UN (R-3m) by r2SCAN => dip position in the reflection spectrum 670 nm, reflectance at the dip 44 %
Pt9Zn2In (P4/mmm) by r2SCAN => dip position in the reflection spectrum 690 nm, reflectance at the dip 58 %
A15 Ta3Sb by r2SCAN => dip position in the reflection spectrum 550 nm, reflectance at the dip 51 %
Sr2MgCu3As4 (P-4m2) by r2SCAN => dip position in the reflection spectrum 650 nm, reflectance at the dip 29 %